Relaxed structures from a DFT study of the reaction SiH3CH3* → SiH2CH3* + H* on Si-terminated TaSi2(10-12) precovered with 9.2 Cl per nm²

They can include metastable forms and reference structures, such as a clean host or a free molecule. Learned potentials proposed many of the starting structures, and made any amorphous part.

A slab (Cl14Si60Ta27), relaxed in rev-vdW-DF2 with the first 45 atoms held:
101
Lattice="14.3049 0 0 -4.6427 10.6756 0 0 0 25" pbc="T T F"
Si 10.787 1.638 6
Si 6.519 2.264 6.038
Si -0.298 5.197 6
Si 9.74 5.822 6.038
Si 2.923 8.755 6
Si -1.344 9.381 6.038
Si 13.721 0.529 6.488
Si 2.636 4.087 6.488
Si 5.857 7.646 6.488
Ta 8.317 0.564 6.88
Si 4.068 1.101 6.86
Ta 11.538 4.123 6.88
Si 7.289 4.66 6.86
Ta 0.454 7.681 6.88
Si 10.509 8.218 6.86
Ta 0.257 3.004 7.31
Ta 3.478 6.563 7.31
Ta 6.698 10.121 7.31
Ta 1.67 0.107 7.74
Ta 4.891 3.665 7.74
Ta 8.112 7.224 7.74
Si 9.069 3.049 7.759
Si -2.015 6.607 7.759
Si 1.205 10.166 7.759
Si 12.182 1.921 8.132
Si 1.098 5.48 8.132
Si 4.319 9.038 8.132
Si 6.761 2.045 8.581
Si 2.493 2.671 8.62
Si 9.981 5.604 8.581
Si 5.714 6.229 8.62
Si -1.103 9.162 8.581
Si 8.935 9.788 8.62
Si 9.695 0.936 9.069
Si -1.389 4.494 9.069
Si 1.831 8.053 9.069
Si 0.042 1.508 9.442
Si 3.263 5.067 9.442
Si 6.483 8.625 9.442
Ta 4.291 0.971 9.461
Ta 7.512 4.53 9.461
Ta 10.733 8.088 9.461
Ta 10.536 3.411 9.891
Ta -0.548 6.97 9.891
Ta 2.672 10.528 9.891
Ta 11.932 0.509 10.284
Si 5.038 3.454 10.305
Ta 0.863 4.086 10.332
Si 8.295 7.01 10.336
Ta 4.099 7.634 10.287
Si -2.818 10.562 10.301
Si 8.125 2.316 10.682
Si 11.375 5.886 10.69
Si 0.325 9.433 10.682
Si 1.726 6.671 11.126
Si 9.132 9.554 11.123
Si 12.8 3.092 11.219
Si 5.936 6.034 11.227
Si 2.619 2.471 11.325
Si 4.929 10.18 11.319
Si 5.64 1.35 11.73
Si -2.18 8.442 11.717
Si 8.851 4.941 11.776
Ta 3.564 4.983 11.927
Ta 0.261 1.338 12.016
Si 10.224 1.901 12.045
Ta 6.771 8.514 12.013
Si -0.79 5.424 12.097
Si 2.543 9.055 12.172
Ta 3.283 0.194 12.383
Ta 6.515 3.783 12.382
Ta 9.807 7.338 12.449
Ta 7.869 0.889 12.841
Ta 11.13 4.437 12.813
Ta 0.098 7.893 12.779
Si 4.053 7.379 12.949
Si 1.388 5.295 13.107
Si 12.246 1.765 13.168
Si 4.132 2.764 13.247
Si -3.694 9.778 13.211
Si 7.381 6.372 13.261
Si 0.896 10.228 13.488
Si 8.795 3.178 13.647
Si 8.209 10.135 13.64
Si -2.162 6.77 13.718
Cl 0.777 2.603 14.041
Si 5.563 8.708 14.228
Cl 6.183 5.055 14.616
Cl 8.946 6.67 14.819
Cl -2.248 10.367 14.823
Cl 4.744 10.661 14.793
Cl 12.088 3.327 14.867
Cl 6.387 0.716 15.081
Si 0.878 7.125 15.052
Cl 3.841 2.878 15.322
Cl 8.887 3.372 15.745
Cl -2.423 6.97 15.824
Cl 8.37 10.252 15.753
Cl 5.82 7.984 16.148
Cl 0.519 5.408 16.178
Cl 2.284 8.075 16.244
